Simulation summary

When the band of the rock of CH3 bonded to C (mixed with the twist of CH2 bonded to C and Zn; the lower in wavenumber of 2 such; 2 modes per cell) at the reacting site after the step O-H* + ZnEt2 → O-ZnEt* + C2H6 on hydroxylated m-HfO2(-111) surface (OH coverage: 2.3 nm⁻² terminal, 2.3 nm⁻² bridging) (simulation cell of 1.3 nm²) is calculated with r²SCAN+rVV10 (remark: such values missed their lab check in r2SCAN+rVV10; the product may have lower forms), the harmonic wavenumber of the band's lowest mode is 926 cm-1 and the harmonic wavenumber of the band's highest mode is 956 cm-1.

When the band of the antisymmetric deformation of CH3 bonded to Si (mixed with the umbrella of CH3 bonded to N; 6 modes per cell) at the reacting site after the step SiMe3(NMe2) → SiMe3* + NMe2* on bare Rh(111) surface (simulation cell of 1.0 nm²) is calculated with r²SCAN+rVV10 (remark: such values missed their lab check in r2SCAN+rVV10; the product may have lower forms), the harmonic wavenumber of the band's lowest mode is 1408 cm-1 and the harmonic wavenumber of the band's highest mode is 1443 cm-1.

We ran r²SCAN+rVV10 on the band of the bend of OH bonded to two Al (mixed with the bend of OH bonded to two Al and Ti; the 3rd highest in wavenumber of 3 such; 2 modes per cell) at the reacting site after the step O-SiMe3* + TiCl4 → O-TiCl3* + SiMe3Cl (earlier: SiMe3(NMe2) binds at O-H and loses NMe2 as HNMe2) on hydroxylated α-Al2O3(0001), with 15.3 bridging OH per nm² (1.4 nm² cell) (remark: such values missed their lab check in r2SCAN+rVV10; the product may have lower forms; less sure, as it couples to atoms that were held) and found that its harmonic wavenumber of the band's lowest mode is 815 cm-1 and its harmonic wavenumber of the band's highest mode is 824 cm-1.

We ran r²SCAN+rVV10 on the band of the bend of SiH bonded to three Si (the lower in wavenumber of 2 such; 2 modes per cell) at the reacting site after the step Ge2H6(g) → GeH3* + GeH3* (at two bonded surface atoms (bare Si and bare Ge)) on H-terminated Si(110) (apart from the reaction site) (simulation cell of 1.3 nm²) (remark: the product may have lower forms) and found that its harmonic wavenumber of the band's lowest mode is 607 cm-1 and its harmonic wavenumber of the band's highest mode is 613 cm-1.

We ran r²SCAN+rVV10 on the band of the rock of CH3 bonded to N (the 3rd highest in wavenumber of 3 such; 2 modes per cell) at the reacting site after the step N-H* + Mo(NtBu)2(NMe2)2 → N-Mo(NtBu)2(NMe2)* + HNMe2 on (0001) surface of β-Si3N4 bearing 6.0 NH2 and 6.0 NH per square nanometer (simulation cell of 1.5 nm²) (remark: such values missed their lab check in r2SCAN+rVV10; the product may have lower forms) and found that its harmonic wavenumber of the band's lowest mode is 1068 cm-1 and its harmonic wavenumber of the band's highest mode is 1094 cm-1.

We ran r²SCAN+rVV10 on the band of the antisymmetric deformation of CH3 bonded to Si (mixed with the antisymmetric deformation of CH3 bonded to Ru and Si; 2 modes per cell) at the reacting site after the step SiHMe3 → SiMe3* + H* on bare Ru(0001) (1.0 nm² cell) (remark: such values missed their lab check in r2SCAN+rVV10; the product may have lower forms) and found that its harmonic wavenumber of the band's lowest mode is 1435 cm-1 and its harmonic wavenumber of the band's highest mode is 1442 cm-1.

When the band of the antisymmetric Hf-Cl stretch of Cl bonded to Hf (2 modes per cell) at the reacting site after the step O-H* + HfCl4 → O-HfCl3* + HCl on α-quartz SiO2(0001) with 9.7 geminal silanols per nm² (simulation cell of 1.4 nm²) is calculated with r²SCAN+rVV10 (remark: such values missed their lab check in r2SCAN+rVV10; the product may have lower forms; less sure, as it couples to atoms that were held), the harmonic wavenumber of the band's lowest mode is 342 cm-1, the harmonic wavenumber of the band's highest mode is 373 cm-1, the harmonic wavenumber (as seen by a field normal to the surface) is 350 cm-1 and the harmonic wavenumber (as seen by a field parallel to the surface) is 370 cm-1.

We ran r²SCAN+rVV10 on the band of the symmetric C-H stretch of CH2 bonded to C and N (2 modes per cell) at the reacting site before the step O-SiH2(NEt2)* + H2O → O-SiH2(OH)* + HNEt2 (earlier: SiH2(NEt2)2 binds at O-H and loses NEt2 as HNEt2) on amorphous InGaZnO4 slab bearing 6.9 OH per square nanometer of surface (simulation cell of 1.2 nm²) (remark: such values missed their lab check in r2SCAN+rVV10; one small patch, and a learned potential made the glass) and found that its harmonic wavenumber of the band's lowest mode is 2984 cm-1, its harmonic wavenumber of the band's highest mode is 3004 cm-1, its harmonic wavenumber (as seen by a field normal to the surface) is 2984 cm-1 and its harmonic wavenumber (as seen by a field parallel to the surface) is 2993 cm-1.

When the band of the bend of GeH bonded to three Ge (8 modes per cell) at the reacting site before the step S-H* + HfCl4 → S-HfCl3* + HCl on Ge(100)-(2×1), with one SH and one H on each dimer, and every SH on the same side of the row (1.3 nm² cell) is calculated with r²SCAN+rVV10, the harmonic wavenumber of the band's lowest mode is 534 cm-1 and the harmonic wavenumber of the band's highest mode is 555 cm-1.

When the band of the Si-H stretch of SiH bonded to two Ge and Si (2 modes per cell) at the reacting site before the step H* + H* → H2(g) (at the two atoms of one dimer (Si-H and Si-H)) on otherwise clean Si0.25Ge0.75(001)-2×1 (2.5 nm² cell) is calculated with r²SCAN+rVV10, the harmonic wavenumber of the band's lowest mode is 2157 cm-1, the harmonic wavenumber of the band's highest mode is 2169 cm-1, the harmonic wavenumber (as seen by a field normal to the surface) is 2166 cm-1 and the harmonic wavenumber (as seen by a field parallel to the surface) is 2161 cm-1.

When the band of the bend of OH bonded to two Zr (the highest in wavenumber of 3 such; 3 modes per cell) at the reacting site before the step O-H* + MoO2Cl2 → O-MoO2Cl* + HCl on ZrO2(001) (monoclinic, hydroxylated, 7.5 bridging OH/nm²) (simulation cell of 1.1 nm²) is calculated with r²SCAN+rVV10 (remark: such values missed their lab check in r2SCAN+rVV10), the harmonic wavenumber of the band's lowest mode is 1032 cm-1 and the harmonic wavenumber of the band's highest mode is 1036 cm-1.

We ran r²SCAN+rVV10 on the band of the skeletal bend at CH bonded to two C and three Mo (the 2nd highest in wavenumber of 5 such; 2 modes per cell) at the reacting site after the step Pt(MeCp)Me3 → Pt(MeCp)Me2* + Me* on bare Mo(110) surface (simulation cell of 1.1 nm²) (remark: such values missed their lab check in r2SCAN+rVV10; other bonds also changed, which the equation doesn't show; the product may have lower forms) and found that its harmonic wavenumber of the band's lowest mode is 537 cm-1 and its harmonic wavenumber of the band's highest mode is 564 cm-1.